{"formula": "slab model of the orthorhombic Pca21 Hf0.5Zr0.5O2 (011) surface (free-standing, 8 cation layers)", "case": "polarization along the c axis, alternating Hf/Zr layers, NH2⁻ added to the positive side and H⁺ to the negative side, 1 of each per 37 Å² surface cell", "xc": "one-shot HSE06 on r2SCAN+rVV10 orbitals and geometries", "remark": "not checked against measurements; the bare film is only metastable; sensitive to the arrangement of H", "Δ(E_vac − E_VBM) relative to the bare film (bulk VBM, mean of the two faces) [eV]": 0.37}
{"formula": "amorphous In-Zn oxide (In:Zn = 2:1)", "case": "O atom (neighbours Zn at 1.98 Å (which has 4 O), Zn at 2.00 Å (4 O), Zn at 2.16 Å (4 O), In at 2.20 Å (5 O); 1.61 Å from the defect) at an O vacancy (charge +2; the missing O was bonded to 1 In and 3 Zn; nearest metals Zn at 1.8 Å, Zn at 2.0 Å, In at 2.7 Å, Zn at 2.7 Å and In at 3.3 Å), 1 eV broadening, energy scale calibrated to ZnO's measured peak", "xc": "r2SCAN with half a core hole", "remark": "not checked against measurements; a learned potential made the glass", "X-ray absorption cross-section σ at O K-edge peak 1 of 2 [Mb]": 1.25, "peak absorption cross section at the oxygen K edge (2nd peak out of 2) [Mb]": 1.09}
{"formula": "polar orthorhombic (Pca21) ZrO2 with Sr on 6.25% of the cation sites and Nb on 12.5% of the cation sites", "case": "stress-free, one quasi-random Zr26Nb4Sr2O64 cell", "xc": "r2SCAN+rVV10", "average low-frequency dielectric constant at constant strain": 30.0, "ε_a at fixed strain (static, long axis)": 23.2, "ε_b at fixed strain (static)": 33.8, "static dielectric constant along the polar c axis at fixed strain": 33.0}
{"formula": "amorphous In-Ga mixed oxide with a molar In-to-Ga ratio of 3:1", "case": "In atom (neighbours O at 2.05, 2.08, 2.11, 2.13 and 2.33 Å; nearest metal Ga at 2.99 Å; 3.94 Å from the defect) at interstitial H (charge +1; as a hydroxyl; nearest metals In at 2.4 Å, In at 2.6 Å, In at 2.6 Å, In at 2.8 Å and In at 2.9 Å)", "xc": "r²SCAN", "remark": "such values missed their lab check, which had only other elements; a learned potential made the glass", "¹¹⁵In NMR quadrupolar coupling parameter C_Q [MHz]": 205, "η_Q": 0.50}
{"formula": "In-Ga-Zn oxide (amorphous, 2:1:1 metal atomic ratio)", "case": "O atom (bonded to 3 In; 3.16 Å from the defect) at an O vacancy with one H 2.6 Å away (charge -1; as H on metal; the missing O was bonded to 2 In and 2 Zn; the metals nearest to the vacant site are Zn at 1.6 Å, In at 1.9 Å, In at 2.1 Å, Zn at 2.5 Å and Zn at 3.5 Å)", "xc": "HSE06 on r2SCAN geometries", "remark": "such values missed their lab check; a learned potential made the glass; metals trap two of the electrons, and in HSE06 such forms are almost never as stable as charge +1", "C_Q (e²qQ/h) of ¹⁷O [MHz]": 5.15}
{"formula": "gaseous S(NMe2)2", "case": "name: bis(dimethylamido)sulfur", "xc": "G0W0@ωB97X-D3(BJ)//ωB97X-D3(BJ)", "IE of occupied level 1, numbered from the top with degenerate levels merged [eV]": 8.4, "IE of occupied level 2, numbered from the top with degenerate levels merged [eV]": 8.7, "IE of occupied level 3, numbered from the top with degenerate levels merged [eV]": 9.5, "IE of occupied level 4, numbered from the top with degenerate levels merged [eV]": 12.0, "IE of occupied level 5, numbered from the top with degenerate levels merged [eV]": 13.3, "IE of occupied level 6, numbered from the top with degenerate levels merged [eV]": 13.5}
{"formula": "P at a subsurface interstitial site of Cu(100)", "case": "energetically most favourable site 2.15–4.3 Å into the slab, at 1.7 P atoms per square nanometre", "xc": "rev-vdW-DF2", "remark": "this method missed its lab check on pure metals", "reaction energy ΔE for PH3(g) → absorbed P + 3/2 H2(g) (ΔE < 0 exothermic) [eV]": 1.87, "E − E(P on surface) [eV]": 3.01}
{"formula": "cubic zirconium(III) nitride", "sg": "Fm-3m", "case": "vacancy-mediated migration of Ga, substitutional on the N site, paired with a N vacancy, chemical potentials limited by the elemental phases or spontaneous vacancy formation, competing compounds neglected", "xc": "optB86b-vdW on r2SCAN geometries", "remark": "the same calculation in r2SCAN missed its lab check; diffusion in real samples may be far faster", "Zr-rich activation energy for diffusion via equilibrium vacancies [eV]": 3.06, "N-rich activation energy for diffusion via equilibrium vacancies [eV]": 5.88}